Calculated properties

r²SCAN+rVV10 gives a film of LaRhO$_3$(110) on MoSe$_2$(0001) a work of separation of 0.717 J/m², a shortest interfacial contact distance of 2.45 Å and an interface dipole of -0.346 eV.